* wurtzite ZnO (P63mc), -2.4% biaxial strain in the (0001) plane: PBEsol E_strain 10.42 meV/atom, ⟨σ_∥⟩ (tension positive) -5.217 GPa
* D022 TiAl3 (I4/mmm), +0.8% uniaxial strain along [001]: PBE volume 16.0 A^3/atom
* Mo3ZrN4 (P-6m2): PBEsol ρ(300 K) 50.3 μΩ·cm
* HfWRuC (P-6m2): PET-MAD-S 1.6 (machine-learned potential) single-crystal elastic constant C44 70.77 GPa, Poisson's ratio (Hill) 0.310, longitudinal acoustic velocity (polycrystalline average) 5.203 km/s, S-wave velocity of the polycrystalline material 2.728 km/s, θ_D from the mean sound velocity 379.0 K